Ta4AlGa3B4 [Cm] / DFT-r2SCAN / avg. distance from Al to its 9 NNs: 2.706 Å / avg. distance from Ga to its 9 NNs: 2.708 Å